We ran r2SCAN+rVV10 on LiZn$_2$InO$_4$ in I$\bar{4}$ and found that its density is 5.41 g/cm³, its energy above competing phases is 61 meV/atom and its cohesive energy is 4.15 eV/atom.
When Ag$_3$Al$_3$(PO$_4$)$_4$ in P$\bar{1}$ is calculated with r2SCAN, the density is 4.43 g/cm³, the energy above competing phases is 76 meV/atom and the cohesive energy is 5.30 eV/atom.
We ran r2SCAN on Rh$_3$Be$_2$ in P4/mmm (no spin) and found that its density is 9.69 g/cm³, its cohesive energy is 5.27 eV/atom and its states at Fermi level is 0.596 per eV per atom.
We ran r2SCAN on LaPtZn in Pnma and found that its density is 10.31 g/cm³, its energy above competing phases is -29 meV/atom, its cohesive energy is 4.67 eV/atom and its states at Fermi level is 0.67 per eV per atom.
We ran r2SCAN+rVV10 on BaCaTe2 in R-3m and found that its density is 4.82 g/cm³, its energy above competing phases is 25 meV/atom and its cohesive energy is 4.36 eV/atom.
We ran r2SCAN on SrAuSi in I$\bar{4}$m2 and found that its density is 7.11 g/cm³, its cohesive energy is 3.97 eV/atom and its states at Fermi level is 0.617 per eV per atom.
We ran r2SCAN on LaEuPd6 in P4/mmm and found that its density is 10.58 g/cm³, its energy above competing phases is 17 meV/atom, its cohesive energy is 4.54 eV/atom and its states at Fermi level is 0.77 per eV per atom.
We ran r2SCAN+rVV10 on Ta$_2$Se$_2$S in R3m and found that its density is 9.59 g/cm³, its energy above competing phases is -77 meV/atom, its cohesive energy is 6.10 eV/atom and its states at Fermi level is 0.19 per eV per atom.
When LaZrSb in I4/mmm is calculated with r2SCAN+rVV10, the density is 6.95 g/cm³, the energy above competing phases is 55 meV/atom, the cohesive energy is 5.27 eV/atom and the states at Fermi level is 0.75 per eV per atom.
We ran r2SCAN+rVV10 on double perovskite Cs$_2$LiLuCl$_6$ and found that its density is 4.01 g/cm³, its energy above competing phases is -27 meV/atom and its cohesive energy is 4.08 eV/atom.
We ran PBEsol on La3Ni2Cu2Zn4 in Immm and found that its density is 7.65 g/cm³ and its states at Fermi level is 0.67 per eV per atom.
We ran r2SCAN on AlB2-type DyGa$_2$ and found that its density is 8.10 g/cm³, its energy above competing phases is -82 meV/atom and its states at Fermi level is 0.35 per eV per atom.
When Zr$_2$Te$_2$BrCl in Pmn2$_1$ is calculated with r2SCAN+rVV10, the density is 5.58 g/cm³, the energy above competing phases is 51 meV/atom, the cohesive energy is 4.67 eV/atom and the states at Fermi level is 0.47 per eV per atom.
We ran PBEsol on LaOs$_2$B$_2$ in Fddd and found that its density is 11.91 g/cm³ and its states at Fermi level is 0.34 per eV per atom.
When LaY$_2$Pd in Pnma is calculated with r2SCAN, the density is 5.87 g/cm³, the energy above competing phases is 12 meV/atom, the cohesive energy is 4.53 eV/atom and the states at Fermi level is 0.72 per eV per atom.
When Rb$_2$Sn$_2$O$_3$ in I2$_1$3 is calculated with r2SCAN, the density is 4.66 g/cm³, the energy above competing phases is -62 meV/atom and the cohesive energy is 3.93 eV/atom.
When Na$_2$BaAgH$_5$ in I4/mcm is calculated with r2SCAN, the density is 3.74 g/cm³ and the cohesive energy is 2.42 eV/atom.
When ScGaS$_3$ in P$\bar{3}$m1 is calculated with r2SCAN+rVV10, the density is 3.23 g/cm³, the energy above competing phases is 38 meV/atom and the cohesive energy is 4.77 eV/atom.
We ran r2SCAN on Os$_2$B$_3$ in P6$_3$/mmc and found that its density is 14.35 g/cm³, its cohesive energy is 7.24 eV/atom and its states at Fermi level is 0.16 per eV per atom. Experimentally, it has a density of 14.48 g/cm³ (hexagonal, theoretical density).
We ran r2SCAN+rVV10 on HoInCl6 in C2 and found that its density is 3.68 g/cm³ and its energy above competing phases is 15 meV/atom.
We ran r2SCAN on YSiBr in P4/nmm and found that its density is 4.52 g/cm³, its energy above competing phases is 110 meV/atom, its cohesive energy is 4.64 eV/atom and its states at Fermi level is 0.26 per eV per atom.
When CuS in R-3m is calculated with r2SCAN, the density is 4.68 g/cm³, the energy above competing phases is -34 meV/atom, the cohesive energy is 3.72 eV/atom and the states at Fermi level is 0.62 per eV per atom. In the lab, CuS (P63/mmc) shows a density of 4.76 g/cm³ and a cohesive energy of 670.2 kJ/mol (298 K).
When TaV in R$\bar{3}$m is calculated with r2SCAN+rVV10, the density is 12.29 g/cm³, the energy above competing phases is 28 meV/atom, the cohesive energy is 6.71 eV/atom and the states at Fermi level is 1.04 per eV per atom.
We ran r2SCAN+D4 on Bi2ThO4Se in P4/mmm and found that its density is 9.61 g/cm³ and its energy above competing phases is 35 meV/atom.
When KMgP in P4/nmm is calculated with r2SCAN+rVV10, the density is 2.13 g/cm³, the energy above competing phases is -172 meV/atom and the cohesive energy is 2.91 eV/atom.
We ran PBE on La2Ru in Fm-3m and found that its density is 7.17 g/cm³, its cohesive energy is 5.25 eV/atom and its states at Fermi level is 0.73 per eV per atom.
When Pd2TlPb4Bi in Cc is calculated with r2SCAN+rVV10, the density is 11.75 g/cm³, the energy above competing phases is 19 meV/atom, the cohesive energy is 3.43 eV/atom and the states at Fermi level is 0.43 per eV per atom.
When CsRbCu$_4$O$_3$ in C2/m (no spin) is calculated with r2SCAN+rVV10, the density is 4.63 g/cm³ and the cohesive energy is 3.82 eV/atom.
When RhSb in Pnma is calculated with PBEsol, the density is 10.23 g/cm³ and the states at Fermi level is 0.38 per eV per atom. Experimentally, it has a density of 10.27 g/cm³ (X-ray density).
We ran r2SCAN on benitoite-type BaTiSi$_3$O$_9$ and found that its density is 3.66 g/cm³, its energy above competing phases is -22 meV/atom and its cohesive energy is 6.51 eV/atom. When it is measured, the density is 3.65 g/cm³ (benitoite, single crystal).
We ran r2SCAN+rVV10 on PIBr$_4$ in R$\bar{3}$m and found that its density is 3.41 g/cm³, its energy above competing phases is 58 meV/atom and its cohesive energy is 2.07 eV/atom.
We ran r2SCAN on ZrCu4In in F-43m and found that its density is 8.76 g/cm³, its energy above competing phases is 28 meV/atom, its cohesive energy is 4.10 eV/atom and its states at Fermi level is 0.55 per eV per atom.